Calculated properties

LAK on r2SCAN geometries run on amorphous InGaZnO4 (cooled at 270 K/ps), Zn atom (with a share of the trapped electrons; neighbours O at 1.97, 2.26, 2.29 and 2.47 Å; nearest metal In at 2.60 Å; 1.82 Å from the defect) at an O vacancy (charge 0; the missing O was bonded to 2 In, 1 Ga and 1 Zn; nearest metals Zn at 1.8 Å, In at 1.9 Å, In at 2.7 Å, Ga at 3.3 Å and Ga at 3.5 Å) (remark: such values missed their lab check; a learned potential made the glass; includes a lasting rearrangement of the glass) finished: ⁶⁷Zn NQCC (C_Q) = -22.1 MHz, ηQ = 0.47
LAK on r2SCAN geometries run on amorphous oxide of In and Zn in the atomic ratio 1:3, Zn atom (bonded to 4 O; 2.62 Å from the defect) at interstitial H (charge +1; as a hydroxyl; nearest metals Zn at 2.5 Å, Zn at 2.5 Å, Zn at 2.6 Å, Zn at 2.6 Å and Zn at 2.6 Å) (remark: such values missed their lab check; a learned potential made the glass; includes a lasting rearrangement of the glass) finished: ⁶⁷Zn NQCC (C_Q) = 15.4 MHz